Computed values

Calculations on nitrogen at an interstitial site in W (Im-3m) (most stable site, N next to 6 W) with DFT (r2SCAN) yield a shortest N-W distance of 1.93 Å and a distance of N from the nearest ideal W site of 1.59 Å.